Computed values

Pt4MoNb5 in P4/mmm was studied in SevenNet-l3i5 (machine-learned potential), where its lowest optical phonon at the zone centre (negative if imaginary) equals 46.00 cm⁻¹. C4H6O4 in P21/c was studied in SevenNet-0 (machine-learned potential) (remark: doubtful: it includes the strain energy of another functional's geometry), where its formation energy equals -0.63 eV per atom. Within DFT-LDA, CuNiCl3I in P1 (remark: not the ground state) is found to have a theoretical band gap of 0.00 eV. CIn4Cl6O in R3m was studied in MS1, where its theoretical band gap equals 2.25 eV.